InN2SSc4 (P-6m2) / DFT (LDA) / mean atomic volume 15 Å³/atom